First-principles data

DFT-HSE06 predicts that As2SbSe6 (010) (C2/c) (10.4 Å thin film) has a computed energy band gap of 0.00 eV.
rev-vdW-DF2 predicts that CaInMg (100) (P4/nmm) (4.4 Å thin film) has a computed energy band gap of 0.00 eV.
rMS-RPBEl gives Al3Ni2Ru (101) (P4/mmm) (5.6 Å thin film) a computed energy band gap of 0.00 eV.
rev-vdW-DF2 gives the (110) surface of GeSiC (I41md) (3.6 Å film) a computed energy band gap of 0.00 eV.
DFT-HSE06 gives Te4Tl4Zr (110) (C2/m) (16.2 Å thin film) a computed energy band gap of 1.25 eV.
HISS gives Al2Co3Ga2 (0001) (R-3m) (19.2 Å thin film) a computed energy band gap of 0.00 eV.
DFT-HSE06 gives GdO4Sr2 (Pbam) (remark: doubtful) a computed energy band gap of 0.44 eV.
MGGAC predicts that Ag6Ca2Zn (P-3m1) has a computed energy band gap of 0.00 eV.
DFT-HSE06 gives MoRh2 (Pnma) a computed energy band gap of 0.00 eV. When MoRh2 (ε, hexagonal, P63/mmc) is measured, the band gap is 0 eV (a metal, no gap).
DFT-HSE06 predicts that a thin (010)-oriented layer of MnPdTe4 (~8 Å slab cut parallel to {11-20} of the hexagonal parent structure, with Cd occupying the outermost Mn sites) has a computed energy band gap of 0.00 eV.
HSE12 gives alpha-gadolinium sesquisulfide (001) (15.1 Å thin film) a computed energy band gap of 1.84 eV. In the lab, bulk Gd2S3 (phase not stated) shows a band gap of 2.55 eV.
DFT-r2SCAN predicts that Rh4Sc (110) (I4/m) (4.3 Å thin film) has a computed energy band gap of 0.00 eV.
r2SCAN+D3(BJ) predicts that O6Os2Sr (10-11) (P-31m) (6.8 Å thin film) has a computed energy band gap of 0.24 eV.
MS-B86bl gives AuFe2Rh (I4/mmm) a computed energy band gap of 0.00 eV.
DFT-HSE06 predicts that Si4W3 (I4/mmm) has a computed energy band gap of 0.00 eV.
DFT-HSE06 gives NaO2S (001) (P2/c) (5.8 Å thin film) a computed energy band gap of 3.80 eV.
HISS+SOC predicts that ordered Cs0.5Rb0.5Ag3TeS (Cm) has a computed energy band gap of 2.70 eV.
DFT (LDA) predicts that BaMgPb (P4/nmm) has a computed energy band gap of 0.00 eV.
DFT-HSE06 predicts that La6Ru2Zn (010) (C2/m) (5.2 Å thin film) has a computed energy band gap of 0.00 eV.
DFT-HSE06 gives a (110) film of LaCoPdP2 (about 8 Å thick ({100} on the underlying tetragonal axes), with Ni for the outermost Co) a computed energy band gap of 0.00 eV.
r2SCAN+SOC predicts that CaRhBi (Pnma) has a computed energy band gap of 0.00 eV.
r2SCAN+rVV10 gives Co3Ni (001) (Pmmn) (12.8 Å thin film) a computed energy band gap of 0.00 eV.
DFT-r2SCAN predicts that Au2Ca7Pd2 (010) (Imm2) (7.6 Å thin film) has a computed energy band gap of 0.00 eV.
HSE12s+SOC gives C3Nb2Zr (010) (Immm) (4.5 Å thin film) a computed energy band gap of 0.00 eV.